[HSE06+D3] InPSe₂S₂ (P1, #1): E_form = -0.39 eV per atom
[r2SCANh] ordered CdTe₀.₅S₀.₅ (P3m1, #156): volume = 30.0 Å^3/atom
[r2SCAN] Y4TiGe3O14 (R-3m), neutral O vacancy: M_tot(with vacancy) − M_tot(pristine) = 0.00 μB
[r2SCAN] PbTcO₃ (R3̄c, #167), (011̄8) facet, on: cation (remark: with the H2O split): E_ads (H₂O, metal/metalloid ion site) = -0.37 eV
[HSE06] CsCuS (Cmcm, #63): calculated band-gap energy = 2.68 eV
[r2SCAN] Sc3Ti13C8 (Pm-3m), dilute O solute: ΔH_sol(O on C site) = -6.85 eV, enthalpy of solution of O substituting for C at the solubility limit = -0.31 eV, change in supercell volume on replacing one carbon atom with oxygen = -4.7 Å³
[r2SCAN] YSc2PbN (P4/mmm) (remark: the magnetic order is undecided): highest magnetic moment on any atom = 0.05 μB, μ_0M = 0.03 T, modulus of the electron spin polarization P(E_F) = 4 %, energy of the lowest non-ferromagnetic order relative to the ferromagnetic state = 0.9 meV per magnetic atom
[PBEsol] CsNaCa2Re2O10 (P4/nmm): net magnetization = 0.00 μB per atom